DFT results

Q: What does PBEsol give for β-NaN3 (+2% axial strain in the [11-20] direction) (remark: doubtful: the cells may differ in a second way, such as a distortion that only some of them made, so their differences needn't come from the stated change)?
A: The cell volume per atom is 14.4 Å³/atom.

Task: estimate the PBEsol result for silver copper silicide (AgCuSi) [P63/mmc, #194].
Answer: ρ 7.719 g/cc, average distance from each atom to its closest neighbor 2.543 angstrom, length of lattice vector a 4.183 angstrom, unit-cell edge length c 5.663 angstrom and mean distance between the silver site and the 12 closest atoms 2.800 angstrom

Task: estimate the PBEsol result for rocksalt ScN (uniaxially strained by +2% along [001], zero transverse strain).
Answer: calculated energy band gap 0.00 eV
As measured, unstrained ScN (Fm-3m) has a band gap of 0.9 eV.

Q: What does optB88-vdW give for scandium sulfide (ScS) [P63/mmc, #194]?
A: The density of electronic states g(E) within roughly 0.2 eV on either side of the Fermi level is 0.612 states/eV per atom and the average electron speed at the Fermi level is 3.603 10⁵ m/s.

Task: estimate the GW (G₀W₀@PBE) result for InAlP2 [P3m1] (+0.8% biaxial strain in the (0001) plane).
Answer: calculated energy band gap 2.16 eV
In experiments on Al0.5In0.5P (alloy, F-43m), the smallest direct gap is 2.61 eV (film, 6e+17 carriers per cm³, p-type cladding layer in laser structure, photoreflectance).

Q: What does PBEsol give for zinc aluminum telluride (ZnAl2Te4) [I-4, #82]?
A: The cell volume per atom is 30.0 Å³/atom.

Q: What does PBEsol give for hcp Zn [P63/mmc] (+1.2% biaxial strain in the (0001) plane)?
A: The 300 K lattice-scattering resistivity in the basal plane is 6.883 uOhm cm, the phonon resistivity ρph parallel to c at room temperature is 5.043 uOhm cm, the electron-phonon coupling strength λ is 0.418 and the electron MFP at room temperature is 16.09 nm.
When unstrained Zn (P63/mmc) is measured, the resistivity is 6.1 μΩ cm (single crystal, along c). When unstrained Zn (hcp, P63/mmc) is measured, the electron–phonon coupling constant is 0.38. When unstrained Zn (hexagonal, P63/mmc) is measured, the resistivity is 5.91 μΩ cm (single crystal, in the basal plane, 293 K).

Task: estimate the r²SCAN result for Ag2CuAl [I-4m2].
Answer: c-axis resistivity–mean free path product 10.01 10⁻¹⁶ Ω m²

Q: What does r²SCAN give for Na [Im-3m, #229] (under an applied pressure of 4 GPa)?
A: The electron-phonon coupling strength λ is 0.103 and the electron MFP at room temperature is 61.50 nm.
In experiments on Na (Im-3m) at ambient pressure, the electron–phonon coupling constant is 0.16 (empirical, from tunnelling, Tc and specific heat).

Q: What does optB88-vdW give for perovskite CsCdF3?
A: The me* is 0.41 mₑ.

Q: What does PBEsol give for sodium thallium oxide (NaTlO2) [R-3m, #166] ((0001) in-plane biaxial strain of -3%)?
A: The minimum optical phonon frequency ω_min at the Γ point (imaginary modes negative) is 140.7 cm-1, the lattice thermal conductivity (κxx + κyy + κzz)/3 at room temperature is 6.857 W/(m·K), the in-plane (⊥ c) lattice thermal conductivity at room temperature is 7.955 W/(m·K), the c-axis κ_lat at room temperature is 4.659 W/(m·K) and the average κL at room temperature (isotopically pure) is 6.868 W/(m·K).

Task: estimate the PBEsol result for TaGeSi [I4mm].
Answer: ρ 10.30 g/cc, average distance from each atom to its closest neighbor 2.707 angstrom, length of lattice vector a 3.308 angstrom, unit-cell edge length c 8.295 angstrom and mean distance between the tantalum site and the 10 closest atoms 2.726 angstrom